Q: What does DFT (r2SCAN) give for hcp Ru (11-22)[1-100] symmetric tilt grain boundary containing P (substituting for Ru 1.2 Å from the boundary plane, one solute atom per 0.95 nm²) (remark: this method missed its lab check)?
A: The segregation energy from a substitutional site in bulk Ru (negative if bound) is -0.64 eV.